DFT results

compound  space group  system  method  theoretical band gap [eV]
MgTaPdAu  P4mm  -  LDA  0.0
WIr5Al4  P4/mmm  -  PBEsol  0.0
Cu2AuTe6  P-31m  on the lattice of Pd2AuTe6  r2SCAN  0.0
InAsS  C2/m  -  HSE06+D3(BJ)  1.6
Sc2Y2GaP5  R-3m  -  HSE06  0.0
Ba2AgLiTe2F2  P-4m2  +2.25% shear strain between [001] and [100]  HSE06  2.9
Ge4Se3Te  Pm  -0.8% uniaxial strain along [010]  DD-r2SCANH  1.0
TCNE  P2_1/c  -0.8% biaxial strain in the (010) plane  HSE06+D3(BJ)  3.0